Calculated properties

According to ωB97M-V//ωB97X-D3(BJ), the gas-phase ion-pair formation e⁻ + Cu(acac)(PF3) → Cu(PF3)⁺ + acac⁻ + e⁻ (acac: acetylacetonato) (remark: not checked against measurements) has a reaction threshold energy from thermochemistry at 0 K of 8.12 eV.
According to r²SCAN-D4//ωB97X-D3(BJ), the gas-phase ion-pair formation e⁻ + Ru(acac)2 → Ru(acac)⁺ + acac⁻ + e⁻ (acac: acetylacetonato) (remark: not checked against measurements) has a reaction threshold energy from thermochemistry at 0 K of 8.42 eV.
According to CCSD(T)//ωB97X-D3(BJ), the gas-phase dissociative ionization e⁻ + SiMe2(vinyl) → SiMe2⁺ + C2H3 + 2 e⁻ (remark: not checked against measurements) has a reaction threshold energy from thermochemistry at 0 K of 10.93 eV.
At the PBE0-D3(BJ)//ωB97X-D3(BJ) level, the gas-phase ion-pair formation e⁻ + HSCH2CH2SH → CH2CH2SH⁺ (rearranged) + SH⁻ + e⁻ (parent molecule: 1,2-ethanedithiol) (remark: not checked against measurements) shows a reaction threshold energy from thermochemistry at 0 K of 7.57 eV.